[GW (G0W0 from HSE06)] potassium hexafluoroaluminate (K3AlF6) [I4/mmm, no. 139]: calculated lowest direct band-gap energy E_dir = 10.10 eV